Simulation summary

* Tb2Ir2Hg (C2/c), (101) surface: DFT-r2SCAN surface energy per unit area 1.19 J m⁻²
* Hf₁₄ZrTaO₃₂(01-2) surface (P1, #1): DFT-r2SCAN surface energy per unit area 1.53 J m⁻²
* Mg₂AgAl(111) surface (Cmcm, #63): DFT-r2SCAN surface energy per unit area 0.91 J m⁻²
* Ni₂FeSbO₆(11-23) surface (R3, #146): r2SCAN+U (remark: may be polar) surface energy per unit area 1.47 J m⁻²